Simulation summary

## CuP₁₅ [P1̄]
r2SCAN meta-GGA results
high-frequency dielectric constant ε∞ (r2SCAN): 8.00